With mTASK, we obtain for a two-dimensional crystal of gamma-PdCl$_{2}$ (2-layer-thick film) an ionization potential of 6.73 eV.